We ran DFT-r2SCAN on TiSr3Ba3O8 in C2/m (remark: doubtful: two programs disagree under PBEsol) and found that its enthalpy of mixing ΔH_mix from the Fm-3m end members Sr6TiO8 and Ba6TiO8 is 28.40 meV/atom.

We ran rigid-ion Morse (force field) on TiSrBa5O8 in Immm (remark: doubtful: the cell and its end members may not have kept one structure) and found that its enthalpy of mixing ΔH_mix from the Fm-3m end members Sr6TiO8 and Ba6TiO8 is 7.749 meV/atom.